Formula  Symmetry  Case  Method  Remark  Result
the gas-phase dissociative electron attachment e⁻ + SeF2 → SeF⁻ + F  -  -  CCSD(T)//ωB97X-D3(BJ)  not checked against measurements  0 K thermochemical limit for the reaction 1.33 eV
cerium-doped ZrO2 in the polar Pca2_1 phase, Ce on 25% of cation sites  -  0 GPa, Zr24Ce8O64 quasirandom supercell, single configuration  DFT-PBEsol  not checked against measurements; the polar phase is strongly distorted  average high-frequency dielectric constant ε∞ 6.11
perovskite-phase SrTiO3 with Zr occupying 1 of the Ti sites in 4 formula units  -  monodomain P1 phase in a (001) film, misfit strain um = +1%, pseudocubic axes a ≤ b, constant-strain conditions, T = 0 K  DFT-PBEsol  the same calculation in r2SCAN+rVV10 missed its lab check; for one orientation of the dopants; the cell is polar, so this may be a frozen ferroelectric's response; omits the quantum motion that keeps real SrTiO3 non-polar  lowest principal value of the static dielectric constant κ 51.4; intermediate principal static dielectric constant 59.3; largest principal component of the total (electronic + ionic) static dielectric tensor 71.9
alpha′-Ag3In  -  crystal structure from r2SCAN  PBEsol + Boltzmann transport with a constant relaxation time  the same calculation in r2SCAN missed its lab check on Hall coefficients for a constant mean free path  ordinary RH (295 K, B → 0) -0.157 ×10⁻¹⁰ m³/C
beta-Ga2O3  C2/m  Si on Ga's site, charge +1, at a 4-fold site of Ga, Cs symmetry, local vibrational mode: the 3rd highest of 4  PBEsol at r²SCAN's lattice  its lab check passed, but had no case like this; may lie within the host's longitudinal optical band  wave number within the harmonic approximation 833 cm-1
SiBr2* → SiBr* + Br* on the Si-terminated C54-TiSi2(111) surface  -  -  r²SCAN+rVV10//rev-vdW-DF2  the same calculation in rev-vdW-DF2 missed its lab check  activation energy from the adsorbed reactant 0.54 eV; ETS − E(gas-phase reactant) -1.74 eV
amorphous Ga-Zn-O with Ga:Zn = 1:1  -  O atom (bonded to 2 Ga and 1 Zn; 3.28 Å from the defect) at an O vacancy holding one H (charge -1; as H on metal; the missing O was bonded to 3 Ga; nearest metals Ga at 1.8 Å, Ga at 1.9 Å, Ga at 2.3 Å, Zn at 3.1 Å and Zn at 3.2 Å)  LAK on r²SCAN geometries  such values missed their lab check; a learned potential made the glass; metals trap two of the electrons, and in HSE06 such forms are almost never as stable as charge +1  ¹⁷O C_Q 4.37 MHz
dissociative electron ionisation of an isolated SOCl molecule giving neutral SO, Cl⁺ and 2 outgoing electrons  -  -  PBE0-D3(BJ)//ωB97X-D3(BJ)  not checked against measurements  0 K thermochemical limit for the reaction 15.41 eV